Simulation summary

Heusler NbCo2Al, Ge-on-Al substitution (GeAl), 1 out of 8 by optPBE-vdW (remark: doubtful: it includes the strain energy of another functional's geometry) → substitutional energy 0.83 eV
orthorhombic Al4 Fe1 Y1 (Pmma) by mBEEF → DOS near EF (about ±0.4 eV) 0.474 states/eV per atom
(100)-oriented tetragonal Ba1 Bi1 La1 surface (I4/mmm), 9.9-Å-thick slab by DFT-PBEsol → DOS near EF (about ±0.2 eV) 1.274 states/eV per atom
LaAg3Al2 (P6/mmm), In substituting for Al, 1 in 12 by MACE-MPA-0 (machine-learned potential) → substitutional energy 0.17 eV
cubic Co1 Y2 Zn1 (Fm-3m) by DFT-PBEsol → ΔEf -0.21 eV per atom
(100)-oriented orthorhombic I5 Li1 Na4 surface (Immm), 8.9-Å-thick slab by HLE16 → E_vac − E_VBM 6.94 eV
hexagonal Cd3 Gd1 (P63/mmc) by DFT-PBEsol → DOS near EF (about ±0.4 eV) 1.073 states/eV per atom, spin polarization around the Fermi energy -51.68 %, highest spin magnetic moment among all atomic sites 7.098 μB
Fe2CoPdNi2 (C2/m) by DFT-PBEsol → DOS near EF (about ±0.2 eV) 0.918 states/eV per atom, spin polarization around the Fermi energy -62.12 %, highest spin magnetic moment among all atomic sites 2.645 μB